Computed values

Ir(001) on a LaAlO<sub>3</sub>(10−10) (rhombohedral perovskite structure) substrate | r²SCAN+rVV10 with HSE06 band edges | electron barrier height 2.64 eV
Pnma Ru4Si3(010) on P6322 BaAl2O4(10-10) | r²SCAN+rVV10 with HSE06 band edges (remark: this method failed a lab check: a barrier's change between two metals on one substrate) | electron barrier height 2.61 eV | hole barrier height 3.02 eV
hexagonal NbAu<sub>2</sub>(10-10) deposited on orthorhombic GeSe(100) | r²SCAN+rVV10 with HSE06 band edges (remark: this method failed a lab check: a barrier's change between two metals on one substrate) | electron barrier height 0.39 eV | hole barrier height 0.94 eV
trigonal Sb<sub>2</sub>Te(0001) deposited on rhombohedral KLuS<sub>2</sub>(10-11) | r²SCAN+rVV10 with HSE06 band edges (remark: this method failed a lab check: a barrier's change between two metals on one substrate) | electron barrier height 1.72 eV | hole barrier height 1.56 eV
1L SnS/Mg(0001) | r²SCAN+rVV10 with HSE06 band edges (remark: this method failed a lab check: a barrier's change between two contacts, against spectra) | electron barrier height 0.645 eV | hole barrier height 1.493 eV
cubic Pd<sub>13</sub>Te<sub>3</sub>(100) deposited on cubic ScN(100) | r²SCAN+rVV10 with HSE06 band edges (remark: this method failed a lab check: a barrier's change between two metals on one substrate) | electron barrier height 0.15 eV | hole barrier height 0.77 eV
1L GeSe/Ni(111) | r²SCAN+rVV10 with HSE06 band edges (remark: the sheet didn't stay whole; this method failed a lab check: a barrier's change between two contacts, against spectra) | electron barrier height 0.914 eV | hole barrier height 0.956 eV
Si(001) with a PtSi overlayer, with segregated Se | r²SCAN with HSE06 band edges (remark: this method failed its lab check) | electron barrier height 0.43 eV | hole barrier height 0.69 eV
bcc V(110) deposited on TiO<sub>2</sub>(112) [I4<sub>1</sub>/amd] | r²SCAN+rVV10 with HSE06 band edges (remark: this method failed a lab check: a barrier's change between two metals on one substrate) | electron barrier height 0.17 eV | hole barrier height 3.42 eV
orthorhombic V<sub>2</sub>B<sub>3</sub>(010) deposited on cubic RuSi(100) | r²SCAN+rVV10 with HSE06 band edges (remark: this method failed a lab check: a barrier's change between two metals on one substrate) | electron barrier height 0.42 eV | hole barrier height 0.27 eV
Si(001)/Pt<sub>2</sub>Si(001) heterointerface with B atoms occupying Si sites, 1.69×10¹⁴/cm² | r2SCAN (remark: the Fermi level reaches a band edge; an idealized interface; this method failed its lab check) | barrier height for electrons (Φ<sub>B</sub>,n) 0.76 eV | SBH for holes 0.02 eV
CdZnTe<sub>2</sub>(110) with a HfNi<sub>2</sub>Ga overlayer | r²SCAN with HSE06 band edges (remark: this method failed its lab check) | electron barrier height 0.62 eV | hole barrier height 0.86 eV
Fm-3m TiN(100) on R-3 CaPdF6(01-12) | r²SCAN+rVV10 with HSE06 band edges (remark: this method failed a lab check: a barrier's change between two metals on one substrate) | electron barrier height 0.66 eV | hole barrier height 3.77 eV
Y(0001) on a LaOBr(001) (matlockite structure) substrate | r²SCAN+rVV10 with HSE06 band edges | electron barrier height 0.76 eV
hexagonal Zr(10-10) deposited on triclinic Fe<sub>3</sub>Al<sub>2</sub>Si<sub>3</sub>(001) | r²SCAN+rVV10 with HSE06 band edges (remark: this method failed a lab check: a barrier's change between two metals on one substrate) | electron barrier height 0.81 eV | hole barrier height 0.20 eV
orthorhombic CoGe<sub>2</sub>(201) deposited on rhombohedral MoS<sub>2</sub>(0001) | r²SCAN+rVV10 with HSE06 band edges (remark: this method failed a lab check: a barrier's change between two metals on one substrate) | electron barrier height 0.51 eV | hole barrier height 0.90 eV